{"compound": "α-cristobalite SiO2(101) with 4.9 F per nm²", "system": "ligand transfer F* + HfCl4 → Cl* + HfFCl3, which hands Cl to a top Si atom (originally bonded to 3 O and 1 F), 1.63 nm² cell", "method": "transition-state theory on HSE06-D3(BJ)//r²SCAN+rVV10", "remark": "r2SCAN+rVV10 missed its lab check on barriers; a higher saddle may lie on the way", "log10 r (r in s⁻¹ per free site) from the gas phase at 1 Torr, 150 °C": -7.2, "log10 r (r in s⁻¹ per free site) from the gas phase at 1 Torr, 250 °C": -5.8, "log10 r (r in s⁻¹ per free site) from the gas phase at 1 Torr, 350 °C": -4.9, "common logarithm of the elementary-step rate constant in s⁻¹ at 150 °C, referenced to the adsorbed state": -0.7, "common logarithm of the elementary-step rate constant in s⁻¹ at 250 °C, referenced to the adsorbed state": 1.6, "common logarithm of the elementary-step rate constant in s⁻¹ at 350 °C, referenced to the adsorbed state": 3.2}